Simulation summary

Cl₆CuInKRb (R-3m), superlattice with a 2 + 2 repeat | r2SCAN meta-GGA | E_f -1.6 eV/atom
TaNbIr₆ intermetallic (P-3m1), superlattice with a 2 + 2 repeat | r2SCAN meta-GGA | E_f -0.7 eV/atom
AuAlZn intermetallic (P4/mmm), superlattice with a 4 + 4 repeat | SevenNet-0 (machine-learned potential) | E_f -0.3 eV/atom
lead zirconium oxide (PbZrO₃) (Amm2) | DFT (PBEsol) | E_f -2.5 eV/atom